First-principles data

DD-PBE0 on HSE06 geometries predicts that Sr on Hf's site next to a vacancy of O in monoclinic HfO2 in P21/c (charge -1, spin 1/2, on the O site with 3 Hf at a mean 2.08 Å, about C1 symmetry, nucleus: Hf with 6 O at 1.98 to 2.24 Å, 3.56 Å from the atom with the most spin) (remark: hardly checked against measurements for such a metal; the orbital term is left out, and may be large; the isotropic part lacks core polarization) has an isotropic hyperfine coupling constant of ¹⁷⁷Hf of 130 MHz and an axial part (A∥ − A_iso)/2 of the ¹⁷⁷Hf hyperfine tensor of 12.0 MHz.

r2SCAN+rVV10 gives polar orthorhombic (Pca21) Hf₀.₅Zr₀.₅O₂ with Be on 3.12% of the cation sites and compensating vacancies on 1.56% of the O sites (ε = 0% (biaxial), (001) film, Zr₁₆Hf₁₅BeO₆₃ SQS supercell, uniform P reversal along the tetragonal-mediated path) (remark: the tetragonal structure is distorted) a V_TS per cation of 33.53 Å3 and a calculated E_g (at the transition state) of 4.37 eV.